Calculated properties

Compound  Symmetry  Case  Functional  Result
ZrTi$_{3}$CrMn$_{3}$Fe$_{4}$  Pm  double counting: fixed, bands: pbesol, kelvin: 600  PBEsol+DMFT at 600 K with a fixed double counting, paramagnetic  DMFT-calculated electronic gap of the paramagnet 0.0 eV; DMFT mass enhancement 1.97; DMFT-calculated electronic heat capacity coefficient per f.u. 90.8 mJ/(mol K²); largest long-lived local moment of the paramagnet along a single axis from dynamical mean-field theory 1.07 Bohr magnetons; largest equal-time local moment along one axis in DMFT 2.34 Bohr magnetons
LuMnAl$_{2}$ intermetallic  Cmcm  double counting: fixed, bands: pbesol, kelvin: 600  PBEsol+DMFT at 600 K with a fixed double counting, paramagnetic  DMFT-calculated electronic gap of the paramagnet 0.0 eV; largest long-lived local moment of the paramagnet along a single axis from dynamical mean-field theory 2.70 Bohr magnetons; largest equal-time local moment along one axis in DMFT 3.07 Bohr magnetons
FeRhGa$_{2}$ intermetallic  I4/mmm  double counting: fixed, bands: r2scan, kelvin: 600  r2SCAN+DMFT at 600 K with a fixed double counting, paramagnetic  DMFT-calculated electronic gap of the paramagnet 0.0 eV; largest long-lived local moment of the paramagnet along a single axis from dynamical mean-field theory 1.33 Bohr magnetons
titanium tantalum sulfide TiTa$_{3}$S$_{6}$  P6$_{3}$22  double counting: fixed, bands: pbesol, kelvin: 600  PBEsol+DMFT at 600 K with a fixed double counting, paramagnetic  DMFT-calculated electronic gap of the paramagnet 0.0 eV; largest long-lived local moment of the paramagnet along a single axis from dynamical mean-field theory 1.00 Bohr magnetons; largest equal-time local moment along one axis in DMFT 1.65 Bohr magnetons
Mn3BN  Cmcm  double counting: fixed, bands: pbesol, kelvin: 600  PBEsol+DMFT at 600 K with a fixed double counting, paramagnetic  DMFT-calculated electronic gap of the paramagnet 0.0 eV; DMFT persistent local moment 2.43 Bohr magnetons; largest equal-time local moment along one axis in DMFT 2.95 Bohr magnetons
Ca$_{3}$YFe$_{4}$Sn$_{12}$ intermetallic  Pm-3n  double counting: fixed, bands: pbesol, kelvin: 600  PBEsol+DMFT at 600 K with a fixed double counting, paramagnetic  DMFT-calculated electronic gap of the paramagnet 0.0 eV; DMFT mass enhancement 1.84; DMFT-calculated electronic heat capacity coefficient per f.u. 65.8 mJ/(mol K²); largest long-lived local moment of the paramagnet along a single axis from dynamical mean-field theory 0.89 Bohr magnetons; largest equal-time local moment along one axis in DMFT 1.91 Bohr magnetons
iron nickel germanide FeNi$_{3}$Ge$_{4}$  Pm  double counting: fixed, bands: r2scan, kelvin: 600  r2SCAN+DMFT at 600 K with a fixed double counting, paramagnetic  DMFT-calculated electronic gap of the paramagnet 0.0 eV; largest long-lived local moment of the paramagnet along a single axis from dynamical mean-field theory 0.64 Bohr magnetons; largest equal-time local moment along one axis in DMFT 1.79 Bohr magnetons
Sc2Mn3Fe  P63/mmc  double counting: fixed, bands: pbesol, kelvin: 600  PBEsol+DMFT at 600 K with a fixed double counting, paramagnetic  DMFT-calculated electronic gap of the paramagnet 0.0 eV; DMFT mass enhancement 1.59; DMFT-calculated electronic heat capacity coefficient per f.u. 39.3 mJ/(mol K²); largest long-lived local moment of the paramagnet along a single axis from dynamical mean-field theory 0.53 Bohr magnetons; largest equal-time local moment along one axis in DMFT 2.10 Bohr magnetons
nickel platinum antimonide NiPt$_{5}$Sb  P4/mmm  -  PBEsol+DMFT at 600 K with a fixed double counting, paramagnetic  DMFT-calculated electronic gap of the paramagnet 0.0 eV; DMFT mass enhancement 1.40; DMFT-calculated electronic heat capacity coefficient per f.u. 20.9 mJ/(mol K²); largest equal-time local moment along one axis in DMFT 1.07 Bohr magnetons; largest long-lived local moment of the paramagnet along a single axis from dynamical mean-field theory 0.50 Bohr magnetons
VSi$_{2}$N$_{4}$  P6$_{3}$/mmc  double counting: fixed, bands: r2scan, kelvin: 600  r2SCAN+DMFT at 600 K with a fixed double counting, paramagnetic  DMFT-calculated electronic gap of the paramagnet 0.0 eV; largest long-lived local moment of the paramagnet along a single axis from dynamical mean-field theory 0.53 Bohr magnetons; largest equal-time local moment along one axis in DMFT 1.69 Bohr magnetons
Ni$_{2}$PdCu$_{2}$ intermetallic  I4/mmm  double counting: fixed, bands: r2scan, kelvin: 600  r2SCAN+DMFT at 600 K with a fixed double counting, paramagnetic  DMFT-calculated electronic gap of the paramagnet 0.0 eV; largest equal-time local moment along one axis in DMFT 0.98 Bohr magnetons
manganese ruthenium silicide MnRu$_{7}$Si$_{8}$  R3  double counting: fixed, bands: pbesol, kelvin: 600  PBEsol+DMFT at 600 K with a fixed double counting, paramagnetic  DMFT-calculated electronic gap of the paramagnet 0.0 eV; DMFT persistent local moment 2.76 Bohr magnetons; DMFT local moment μ$_{loc}$ (instantaneous) 3.09 Bohr magnetons
Sc2Mn3Ru  P63/mmc  double counting: fixed, bands: r2scan, kelvin: 600  r2SCAN+DMFT at 600 K with a fixed double counting, paramagnetic  DMFT-calculated electronic gap of the paramagnet 0.0 eV; largest equal-time local moment along one axis in DMFT 2.52 Bohr magnetons
ScCoNi$_{4}$ intermetallic  F-43m  double counting: fixed, bands: r2scan, kelvin: 600  r2SCAN+DMFT at 600 K with a fixed double counting, paramagnetic  DMFT-calculated electronic gap of the paramagnet 0.0 eV; largest long-lived local moment of the paramagnet along a single axis from dynamical mean-field theory 1.63 Bohr magnetons; largest equal-time local moment along one axis in DMFT 1.84 Bohr magnetons
CoPd$_{2}$In$_{3}$ intermetallic  P-3m1  double counting: fixed, kelvin: 600  PBEsol+DMFT at 600 K with a fixed double counting, paramagnetic  DMFT-calculated electronic gap of the paramagnet 0.0 eV; DMFT mass enhancement 1.90; DMFT-calculated electronic heat capacity coefficient per f.u. 19.9 mJ/(mol K²); largest long-lived local moment of the paramagnet along a single axis from dynamical mean-field theory 0.70 Bohr magnetons; largest equal-time local moment along one axis in DMFT 1.48 Bohr magnetons
NbMn$_{2}$ Laves phase  -  double counting: fixed, bands: r2scan, kelvin: 600  r2SCAN+DMFT at 600 K with a fixed double counting, paramagnetic  DMFT-calculated electronic gap of the paramagnet 0.0 eV; largest long-lived local moment of the paramagnet along a single axis from dynamical mean-field theory 0.90 Bohr magnetons; largest equal-time local moment along one axis in DMFT 2.22 Bohr magnetons
niobium carbide NbC$_{8}$  P6/mmm  double counting: fixed, bands: pbesol, kelvin: 600  PBEsol+DMFT at 600 K with a fixed double counting, paramagnetic  DMFT-calculated electronic gap of the paramagnet 0.0 eV; DMFT mass enhancement 1.50; DMFT-calculated electronic heat capacity coefficient per f.u. 13.0 mJ/(mol K²); largest long-lived local moment of the paramagnet along a single axis from dynamical mean-field theory 0.60 Bohr magnetons; largest equal-time local moment along one axis in DMFT 1.72 Bohr magnetons
Y$_{12}$MnCo$_{4}$Pb intermetallic  Immm  double counting: fixed, bands: r2scan, kelvin: 600  r2SCAN+DMFT at 600 K with a fixed double counting, paramagnetic  DMFT-calculated electronic gap of the paramagnet 0.0 eV; largest long-lived local moment of the paramagnet along a single axis from dynamical mean-field theory 2.90 Bohr magnetons; largest equal-time local moment along one axis in DMFT 3.21 Bohr magnetons
vanadium ruthenium germanide VRu$_{3}$Ge$_{2}$  P4/nmm  double counting: fixed, bands: r2scan, kelvin: 600  r2SCAN+DMFT at 600 K with a fixed double counting, paramagnetic  DMFT-calculated electronic gap of the paramagnet 0.0 eV; largest long-lived local moment of the paramagnet along a single axis from dynamical mean-field theory 0.68 Bohr magnetons; largest equal-time local moment along one axis in DMFT 1.85 Bohr magnetons
La$_{2}$Co$_{4}$Cu$_{5}$Ag intermetallic  Pmmm  double counting: fixed, bands: pbesol, kelvin: 600  PBEsol+DMFT at 600 K with a fixed double counting, paramagnetic  DMFT-calculated electronic gap of the paramagnet 0.0 eV; DMFT mass enhancement 2.08; DMFT-calculated electronic heat capacity coefficient per f.u. 82.6 mJ/(mol K²); largest long-lived local moment of the paramagnet along a single axis from dynamical mean-field theory 0.76 Bohr magnetons; largest equal-time local moment along one axis in DMFT 1.57 Bohr magnetons
hafnium titanium carbide HfTi$_{2}$C$_{2}$  R-3m  -  r2SCAN+DMFT at 600 K with a fixed double counting, paramagnetic  DMFT-calculated electronic gap of the paramagnet 0.0 eV; DMFT mass enhancement 1.11; DMFT-calculated electronic heat capacity coefficient per f.u. 7.2 mJ/(mol K²); largest equal-time local moment along one axis in DMFT 1.51 Bohr magnetons; largest long-lived local moment of the paramagnet along a single axis from dynamical mean-field theory 0.09 Bohr magnetons
chromium sulfide CrS$_{2}$  I-42d  double counting: fixed, bands: r2scan, kelvin: 600  r2SCAN+DMFT at 600 K with a fixed double counting, paramagnetic  DMFT-calculated electronic gap of the paramagnet 0.0 eV; DMFT persistent local moment 1.46 Bohr magnetons; DMFT local moment μ$_{loc}$ (instantaneous) 2.33 Bohr magnetons
TiV$_{4}$W$_{3}$ intermetallic  P-4m2  double counting: fixed, bands: r2scan, kelvin: 600  r2SCAN+DMFT at 600 K with a fixed double counting, paramagnetic  DMFT-calculated electronic gap of the paramagnet 0.0 eV; DMFT mass enhancement 1.22; largest long-lived local moment of the paramagnet along a single axis from dynamical mean-field theory 0.38 Bohr magnetons
CaCo2P2  P-3m1  -  PBEsol+DMFT at 600 K with a fixed double counting, paramagnetic  DMFT-calculated electronic gap of the paramagnet 0.0 eV; DMFT mass enhancement 1.32; DMFT-calculated electronic heat capacity coefficient per f.u. 11.4 mJ/(mol K²); largest equal-time local moment along one axis in DMFT 1.40 Bohr magnetons; largest long-lived local moment of the paramagnet along a single axis from dynamical mean-field theory 0.17 Bohr magnetons